Calculated properties

Within DFT (r2SCAN), the (111) surface of ZnSe (F-43m) (19.6 Å slab, with a stepped cut in a cell of 8.02 × 8.02 Å at 60°) (remark: may depend on the slab's thickness; may be a surface state) is found to have a depth of the highest occupied level below the vacuum level, smaller of 2 distinct values of 5.34 eV and a larger of the 2 distinct ionization energies of 5.63 eV.
the (10-10) SiO2 surface (P3121) (α-quartz structure, 17.0 Å slab, a corrugated cut whose sides interlock by 1.15 Å, with O outermost on both sides, reconstructed in a cell of 7.31 × 7.31 Å at 96°) was studied in DFT (r2SCAN) (remark: the slab may have begun to change phase, so it may depend on the thickness; may depend on the slab's thickness; may be a surface state), where its depth of the highest occupied level below the vacuum level, smaller of 2 distinct values equals 8.43 eV and its larger of the 2 distinct ionization energies equals 8.53 eV.